Crystal & Space group & Method & Remark & Formation energy from the elements [eV per atom] & experimental value \\
\hline
CuMg2O4Zn & Amm2, orthorhombic & DFT (PBE) & - & -1.7 & - \\
MgCdAl4O8 & F-43m & SevenNet-l3i5 (machine-learned potential) & - & -2.7 & - \\
O6PbSr2Zr & P4/mmm, tetragonal & MACE-MPA-0 (machine-learned potential) & - & -2.6 & - \\
Sc5GaN6 & C2/m & PET-MAD-S 1.6+D3(BJ) (machine-learned potential) & - & -2.0 & - \\
Ta2TiCN2 & Pm & MACE-MPA-0 (machine-learned potential) & - & -0.8 & - \\
BrIn4SSe2 & Cm, monoclinic & DFT (PBE) & - & -0.4 & - \\
FeMgO2 & C2/m & revPBE & not the ground state & -1.8 & - \\
CdGa2S4 & Fd-3m, cubic & DFT (LDA) & - & -0.7 & - \\
ordered In0.5Ga0.25Al0.25As & Cm, monoclinic & vdW-DF & doubtful: it includes the strain energy of another functional's geometry & -0.3 & - \\
LuPb2AsO6 & P4/mmm & DFT (PBEsol) & - & -1.6 & - \\
K2Mn2Nb4O13 & C2/m, monoclinic & PBE+U & - & -2.8 & - \\
FPW & P-6m2, hexagonal & rev-vdW-DF2 & - & -0.4 & - \\
CuTa & R-3m, rhombohedral & DFT (PBE) & - & 0.3 & - \\
ordered ZnGe0.5Si0.5N2 & Pc, monoclinic & DFT (LDA) & doubtful: it includes the strain energy of another functional's geometry & -0.8 & - \\
stannite Cu2Se4SiZn & - & rSCAN & doubtful: it includes the strain energy of another functional's geometry & -0.5 & - \\
ordered BeTe0.25S1.75 & F-43m, cubic & PBE+D3(BJ) & - & -0.5 & - \\
wurtzite CuI & P63mc, hexagonal & PBE+D2 & - & -0.3 & CuI (F-43m): formation enthalpy -16 kcal/mol, or -0.347 eV/atom \\
4H-S2Sn & P63mc, hexagonal & DFT (LDA) & - & -0.5 & S2Sn (berndtite, P-3m1): formation enthalpy -40 kcal/mol \\
ordered InSe0.5S0.5 & P-6m2, hexagonal & PBE+D3 & - & -0.6 & - \\
Sr2HfNbO6 & P4/mmm & DFT (PBEsol) & - & -3.1 & - \\
AgCoGe2O6 & C2/c & PBE+U & - & -1.6 & - \\
Au3Be4In & R3, rhombohedral & DFT (PBEsol) & doubtful: it includes the strain energy of another functional's geometry & 0.0 & - \\
ordered Cd0.5Hg0.5S & P-4m2, tetragonal & DFT (LDA) & - & -0.5 & - \\
ReSe4W & P21/m, monoclinic & optB88-vdW & - & -0.4 & - \\